Calculated properties

When YLiCs2Sb2 (P4_2/nmc, No. 137) is calculated with HSE06 with spin-orbit coupling, the E_g (HSE06+SOC) is 1.95 eV and the signed inversion gap at the HSE06 level (positive if normal, negative if inverted) is 2.04 eV.